First-principles data

| crystal | system | functional | remark | result |
|---|---|---|---|---|
| aluminum–cerium co-doped tetragonal HfO2 (P42/nmc), on 12.5% and 6.25% of cation sites respectively, with 3.12% of O sites vacant as compensation | fully relaxed Hf26Al4Ce2O62 supercell, one special quasi-random structure | r2SCAN+rVV10 | the tetragonal cell is distorted, and is tetragonal only on average | Al effective coordination number 4.4; average length of bonds to Al 1.824 angstrom; Hf effective coordination number 6.5; average length of bonds to Hf 2.126 angstrom; Ce effective coordination number 7.1; average length of bonds to Ce 2.292 angstrom |
| wurtzite-type AlN with B substituting 8.33% of the cations in c-axis-oriented columns | Al44B4N48 supercell, zero stress | r2SCAN+rVV10 | - | Al effective coordination number 4.0; average length of bonds to Al 1.884 angstrom; B effective coordination number 4.0; average length of bonds to B 1.649 angstrom; N effective coordination number 3.8; average length of bonds to N 1.849 angstrom |
| antipolar Pbca Hf0.5Zr0.5O2 co-doped with 12.5% Al on the cation sublattice and 6.25% F on the anion sublattice | fully relaxed Hf14Zr14Al4O60F4 supercell, one special quasi-random structure | r2SCAN+rVV10 | - | Al effective coordination number 4.9; average length of bonds to Al 1.904 angstrom; Hf effective coordination number 6.7; average length of bonds to Hf 2.126 angstrom; Zr effective coordination number 6.8; average length of bonds to Zr 2.137 angstrom |
| antipolar orthorhombic Hf0.5Zr0.5O2 (Pbca) with 6.25 cat.% Al, 3.12 cat.% Si and charge-compensating oxygen vacancies (1.56% of O sites) | fully relaxed Zr15Hf14Al2SiO63 supercell, one special quasi-random structure | r2SCAN+rVV10 | - | Al effective coordination number 5.7; average length of bonds to Al 1.963 angstrom; Hf effective coordination number 6.6; average length of bonds to Hf 2.123 angstrom; Zr effective coordination number 6.7; average length of bonds to Zr 2.141 angstrom |
| wurtzite AlN co-doped with Si on 8.33% of cation sites and C on 8.33% of anion sites | fully relaxed Al44Si4C4N44 supercell, one special quasi-random structure | r2SCAN+rVV10 | - | Al effective coordination number 4.0; average length of bonds to Al 1.897 angstrom; Si effective coordination number 4.0; average length of bonds to Si 1.802 angstrom; N effective coordination number 4.0; average length of bonds to N 1.886 angstrom |
| wurtzite Al0.75Sc0.25N with La on 8.33% of the cation sites | (0001) film at 0% biaxial strain, one quasi-random Al32Sc12La4N48 cell | r2SCAN+rVV10 | - | Al effective coordination number 4.0; average length of bonds to Al 1.913 angstrom; La effective coordination number 4.0; average length of bonds to La 2.324 angstrom; Sc effective coordination number 4.0; average length of bonds to Sc 2.093 angstrom |
| magnesium- and germanium-codoped wurtzite AlN, with 12.5% and 12.5% of cation sites occupied, respectively | fully relaxed Al36Mg6Ge6N48 supercell, one special quasi-random structure | r2SCAN+rVV10 | - | Al effective coordination number 3.9; average length of bonds to Al 1.888 angstrom; Ge effective coordination number 3.9; average length of bonds to Ge 1.875 angstrom; Mg effective coordination number 3.9; average length of bonds to Mg 2.033 angstrom |
| rock-salt phase of Al0.67Sc0.33N containing 2.08 at.% Ca (cation basis) and 2.08 at.% O (anion basis) | fully relaxed Al31Sc16CaN47O supercell, one special quasi-random structure | r2SCAN+rVV10 | - | Al effective coordination number 5.8; average length of bonds to Al 2.068 angstrom; Sc effective coordination number 5.9; average length of bonds to Sc 2.165 angstrom; Ca effective coordination number 5.9; average length of bonds to Ca 2.241 angstrom |
| w-AlN:La with La at 33.3% of cation sites | (0001) epitaxial film, -2% biaxial strain, alloy modeled by one Al32La16N48 SQS | r2SCAN+rVV10 | - | Al effective coordination number 3.9; average length of bonds to Al 1.917 angstrom; La effective coordination number 4.0; average length of bonds to La 2.362 angstrom; N effective coordination number 3.0; average length of bonds to N 1.941 angstrom |
| B-doped layered hexagonal AlN (4.17% of cation sites, layers held flat) | epitaxially strained to the (0001) plane of the wurtzite phase at -3% biaxial strain, single Al46B2N48 SQS | r2SCAN+rVV10 | - | Al effective coordination number 3.2; average length of bonds to Al 1.758 angstrom; B effective coordination number 3.0; average length of bonds to B 1.443 angstrom; N effective coordination number 3.1; average length of bonds to N 1.730 angstrom |
| HfO2:Al (tetragonal P42/nmc, 6.25 cat.% Al, compensating V_O at 1.56% of O sites, dopants sequentially filling adjacent cation planes ⊥ polar-phase c axis) | Hf30Al2O63 supercell, zero stress | r2SCAN+rVV10 | the tetragonal cell is distorted, and is tetragonal only on average | Al effective coordination number 4.4; average length of bonds to Al 1.816 angstrom; Hf effective coordination number 6.6; average length of bonds to Hf 2.130 angstrom; O effective coordination number 3.2; average length of bonds to O 2.105 angstrom |
| Al-doped antipolar orthorhombic Pbca HfO2 with 18.8% Al on the cation sites and 4.69% charge-compensating O vacancies on the O sites | fully relaxed Hf26Al6O61 supercell, one special quasi-random structure | r2SCAN+rVV10 | - | Al effective coordination number 4.8; average length of bonds to Al 1.864 angstrom; Hf effective coordination number 6.5; average length of bonds to Hf 2.119 angstrom; O effective coordination number 3.1; average length of bonds to O 2.061 angstrom |
| magnesium- and vanadium-codoped wurtzite AlN, with 4.17% and 2.08% of cation sites occupied, respectively | fully relaxed Al45Mg2VN48 supercell, one special quasi-random structure | r2SCAN+rVV10 | - | Al effective coordination number 4.0; average length of bonds to Al 1.889 angstrom; Mg effective coordination number 4.0; average length of bonds to Mg 2.032 angstrom; V effective coordination number 4.0; average length of bonds to V 1.824 angstrom |
| layered hexagonal phase of AlN containing zinc at 4.17% and hafnium at 4.17% of the cation sites, constrained to stay flat | fully relaxed Al44Zn2Hf2N48 supercell, one special quasi-random structure | r2SCAN+rVV10 | - | Al effective coordination number 4.6; average length of bonds to Al 1.948 angstrom; Zn effective coordination number 4.7; average length of bonds to Zn 2.072 angstrom; Hf effective coordination number 4.9; average length of bonds to Hf 2.072 angstrom |
| sphalerite-type AlN with Zn and Ta occupying 4.17% and 2.08% of the cation sublattice, respectively | fully relaxed Al45Zn2TaN48 supercell, one special quasi-random structure | r2SCAN+rVV10 | - | Al effective coordination number 4.0; average length of bonds to Al 1.890 angstrom; Ta effective coordination number 4.0; average length of bonds to Ta 1.937 angstrom; Zn effective coordination number 4.0; average length of bonds to Zn 2.017 angstrom |
| lithium- and hafnium-codoped wurtzite AlN, with 8.33% and 16.7% of cation sites occupied, respectively | fully relaxed Al36Hf8Li4N48 supercell, one special quasi-random structure | r2SCAN+rVV10 | - | Al effective coordination number 3.9; average length of bonds to Al 1.896 angstrom; Hf effective coordination number 4.0; average length of bonds to Hf 2.040 angstrom; Li effective coordination number 3.8; average length of bonds to Li 2.073 angstrom |
| w-AlN:Gd with Gd at 33.3% of cation sites | (0001) epitaxial film, -1% biaxial strain, alloy modeled by one Al32Gd16N48 SQS | r2SCAN+rVV10 | - | Al effective coordination number 3.9; average length of bonds to Al 1.917 angstrom; Gd effective coordination number 4.0; average length of bonds to Gd 2.251 angstrom; N effective coordination number 3.3; average length of bonds to N 1.958 angstrom |
| wurtzite Al0.75Sc0.25N doped with Zn on 18.8% of cation sites and charge-compensated by vacancies on 6.25% of the N sites | fully relaxed Al27Sc12Zn9N45 supercell, one special quasi-random structure | r2SCAN+rVV10 | - | Al effective coordination number 3.8; average length of bonds to Al 1.891 angstrom; Zn effective coordination number 3.3; average length of bonds to Zn 1.978 angstrom; Sc effective coordination number 4.0; average length of bonds to Sc 2.082 angstrom |
| w-Al0.83Sc0.17N:Gd with Gd at 8.33% of cation sites | fully relaxed Al36Sc8Gd4N48 supercell, one special quasi-random structure | r2SCAN+rVV10 | - | Al effective coordination number 4.0; average length of bonds to Al 1.909 angstrom; Gd effective coordination number 4.1; average length of bonds to Gd 2.221 angstrom; Sc effective coordination number 3.9; average length of bonds to Sc 2.076 angstrom |
| w-Al0.75Sc0.25N:In with In at 2.08% of cation sites | fully relaxed Al35Sc12InN48 supercell, one special quasi-random structure | r2SCAN+rVV10 | - | Al effective coordination number 4.0; average length of bonds to Al 1.903 angstrom; Sc effective coordination number 4.0; average length of bonds to Sc 2.074 angstrom; In effective coordination number 4.0; average length of bonds to In 2.116 angstrom |
| w-Al0.67Sc0.33N:In with In at 8.33% of cation sites | fully relaxed Al28Sc16In4N48 supercell, one special quasi-random structure | r2SCAN+rVV10 | - | Al effective coordination number 4.0; average length of bonds to Al 1.911 angstrom; Sc effective coordination number 4.0; average length of bonds to Sc 2.079 angstrom; In effective coordination number 4.0; average length of bonds to In 2.131 angstrom |
| w-AlN:Y with Y at 8.33% of cation sites | (0001) epitaxial film, -3% biaxial strain, alloy modeled by one Al44Y4N48 SQS | r2SCAN+rVV10 | - | Al effective coordination number 4.0; average length of bonds to Al 1.873 angstrom; Y effective coordination number 4.0; average length of bonds to Y 2.159 angstrom; N effective coordination number 3.8; average length of bonds to N 1.880 angstrom |
| zinc blende AlN with Be on 12.5% of the cation sites and Si on 12.5% of the cation sites | stress-free, one quasi-random Al36Be6Si6N48 cell | r2SCAN+rVV10 | - | Al effective coordination number 4.0; average length of bonds to Al 1.879 angstrom; Si effective coordination number 3.9; average length of bonds to Si 1.765 angstrom; Be effective coordination number 3.8; average length of bonds to Be 1.808 angstrom |
| layered hexagonal Al0.75Sc0.25N (layers constrained to be planar) doped with 12.5% Ca on the cation sublattice and charge-compensated by 4.17% vacancies on the N sublattice | fully relaxed Al30Sc12Ca6N46 supercell, one special quasi-random structure | r2SCAN+rVV10 | an electronic state is unsure | Al effective coordination number 4.3; average length of bonds to Al 1.960 angstrom; Ca effective coordination number 4.0; average length of bonds to Ca 2.271 angstrom; Sc effective coordination number 4.7; average length of bonds to Sc 2.127 angstrom |